DFT results

Task: estimate the r2SCAN result for CuGaO<sub>2</sub>–CuAlO<sub>2</sub> alloy (5% CuAlO<sub>2</sub>) doped with Mg to 10^20.7 cm⁻³, grown at 1050 °C, anion share 1, copper share 1 and a hydrogen partial pressure of 10^0 bar, with a post-growth anneal at 500 °C (remark: hydrogen from H2 or its compound with the anion, whichever gives it the lower chemical potential).
Answer: base-10 logarithm of the hole concentration per cm³ 20.17, log₁₀(solubility/cm⁻³) 21.49 and supersaturation (μ − μ<sub>sat</sub>) -0.435 eV